* Sn₂Ge₂SSe₃ [#6], +3% equibiaxial strain in (001), other strain components zero: rVV10 theoretical band gap 0.94 eV
* Ni₄PdCr [#216]: AM05 (remark: not the ground state) density of states within about 0.2 eV of the Fermi level 2.043 states/eV per atom, spin polarisation near the Fermi level 53.66 %, largest spin moment on one atom 2.583 μB